Simulation summary

[HSE06-D3(BJ) on r²SCAN+rVV10 geometries] antiparallel bilayer PtS₂ halfway between the AbC AcB and AbC BaC stackings, anion sites in capitals, lowest plane first, at a biaxial strain of +2% (remark: not checked against measurements; sensitive to the layer spacing, which this method didn't relax): total energy relative to the AbC AcB stacking = 38.64 meV per unit cell